Simulation summary

At the HSEsol level, ordered AgInTe₁.₈₇₅S₀.₁₂₅ (No. 5) shows an enthalpy of formation of -0.38 eV/atom.